DFT results

GGA-PBE gives tetragonal Zr₂Ge₂TeO (P4mm) (pressurized to 2.5 GPa) (remark: doubtful: the average over energy may be far from the value at the Fermi level itself, and can even change the other way) a DOS near E_F (about ±0.2 eV) of 0.166 states/eV per atom.
LDA gives InGa3Te4 (P3m1) a DOS near E_F (about ±0.2 eV) of 0.027 states/eV per atom.